{"formula": "SnSi₃O₈", "sg": "Immm, #71", "xc": "r²SCAN+D3(BJ)-ATM", "transverse speed of sound in a polycrystal [km/s]": 5.606, "elastic Debye temperature [K]": 897.5}
{"formula": "ReO3-type tungstia", "case": "ε_biax = +1% in the (001) plane, all other strains zero", "xc": "GW (G₀W₀@PBE)", "computed band gap [eV]": 0.98, "lab value": "unstrained WO3 (P21/c): band gap 2.7 eV (indirect)"}
{"formula": "MgCu₃", "sg": "Cmmm, #65", "xc": "LAK", "remark": "doubtful: it includes the strain energy of another functional's geometry", "energy of formation [eV per atom]": 0.03}
{"formula": "Si₂C₃", "sg": "I4̄m2, #119", "case": "uniaxial strain ∥ [001]: -2.4%", "xc": "LDA", "volume [Å³ per atom]": 9.0}
{"formula": "In₂AlN₃", "sg": "Imm2, #44", "case": "uniaxial ε_[001] = -3.6%, ε_⊥ = 0", "xc": "PBEsol", "remark": "without LO-TO splitting", "top optical phonon [cm⁻¹]": 707}
{"formula": "ScBiMn₂O₆", "sg": "R3, #146", "case": "uniaxial strain ∥ [0001]: +1.2%", "xc": "PBE0", "largest spin moment on one atom [μB]": 4.282}
{"formula": "GeSi₂C₂Sn", "sg": "Imm2, #44", "case": "uniaxial strain ∥ [010]: +1%", "xc": "PBEsol", "density of states within about 0.2 eV of the Fermi level [states/eV per atom]": 0.265, "energy relative to the unstrained cell [meV/atom]": 0.614, "uniaxial stress, positive in tension [GPa]": 1.190}
{"formula": "YHfRu₂", "sg": "P4/mmm, #123", "case": "under biaxial strain of -1.2% in the (001) plane", "xc": "PBE", "lattice constant a [Å]": 3.264, "lattice constant c [Å]": 6.778, "density [g/cm³]": 10.80, "mean distance to the nearest neighbour [Å]": 2.825, "shortest distance from Y to its first shell of neighbours [Å]": 2.945, "longest distance from Y to its first shell of neighbours [Å]": 3.389}
{"formula": "K₄GeCS₆", "sg": "P6̄2m, #189", "xc": "PBE", "lowest optical phonon at the zone centre (negative if imaginary) [cm⁻¹]": 31.54, "mean electronic relative permittivity": 3.377, "long-wavelength refractive index (mean over directions)": 1.838}
{"formula": "MnFeCo₃Ni₃", "sg": "P4̄m2, #115", "case": "under biaxial strain of +2% in the (001) plane", "xc": "LDA", "net moment [μB per atom]": 1.38}
{"formula": "Mg2Ni", "sg": "C2/m", "case": "at 20 GPa", "xc": "PBE", "density [g/cm³]": 3.889, "mean distance to the nearest neighbour [Å]": 2.458, "shortest distance from Ni to another atom [Å]": 2.458, "lab value": "Mg2Ni (Mg2Ni type, P6222) at ambient pressure: density 3.46 g/cm³"}
{"formula": "Ge₃Si₅", "sg": "P3m1, #156", "case": "under biaxial strain of -1% in the (0001) plane", "xc": "HSE06", "computed band gap [eV]": 0.96}